According to r2SCAN meta-GGA, a chemically disordered alloy of Ba0.631Sr0.369O (Fm-3m) has a volume of 19.8 Å³ per atom.

According to PBE0, a defect pair of a hafnium-for-indium substitution and a hafnium-for-indium substitution in IGZO (P2/m) (ordered alloy) has a binding energy (positive if they attract) (Hf_In(+1) + Hf_In(+1) → Hf_In–Hf_In(+2)) of 0.04 eV.

According to r2SCAN+rVV10, CuHg2InSe4 (Cm) has a nearest neighbours (Cu–Se) of 2.41 Å, a nearest neighbours (Hg–Se) of 2.59 Å and a nearest neighbours (In–Se) of 2.59 Å.

At the r2SCAN with HSE06 band edges level, O vacancy in Y4Zr3O12 (P-1) (site 2i at 0.17 0.43 0.57, in the growth that favours it most) (remark: further charges may be stable) shows a formation energy with Fermi level in mid gap of -1.21 eV.